Simulation summary

[r2SCAN] Y2Co (C2/m): magnon band width = 391 meV, maximum spin wave speed c_max = 66 km s⁻¹, slowest magnon speed = 49 km s⁻¹
[r2SCAN] Ti2Co2Pd (P4/mbm): magnon band width = 591 meV, maximum spin wave speed c_max = 42 km s⁻¹
[r2SCAN] V6WRu5 (Cmmm): magnon band width = 498 meV, magnon stiffness = 1950 meV Å², exchange stiffness coefficient = 14 pJ/m
[r2SCAN] Sc5Co4Ru (P4/mmm): magnon band width = 506 meV, maximum spin wave speed c_max = 88 km s⁻¹, slowest magnon speed = 37 km s⁻¹
[r2SCAN] BaTi4Se8 (R-3m): magnon band width = 454 meV
[r2SCAN] Y3Fe5O12 (Ia-3d): magnon band width = 125 meV
[r2SCAN] zinc blende CoO: magnon band width = 59 meV, maximum spin wave speed c_max = 17 km s⁻¹
[r2SCAN] MgZrCo (Cmcm) (remark: With all its spins parallel, the crystal lies 15 meV per spin above this order in r2SCAN, which is far less than in the model. So its spins don't follow the model, and none of these values can be relied on): magnon band width = 299 meV, maximum spin wave speed c_max = 86 km s⁻¹
[r2SCAN] Cs3Mn2O4 (P21/c): magnon band width = 60 meV
[r2SCAN] Sc2Mg2Fe (I4/mmm): magnon band width = 691 meV, maximum spin wave speed c_max = 42 km s⁻¹, slowest magnon speed = 31 km s⁻¹
[r2SCAN] Ag2V2O7 (Fdd2): magnon band width = 79 meV
[r2SCAN] CrRhO4 (I41md): magnon band width = 227 meV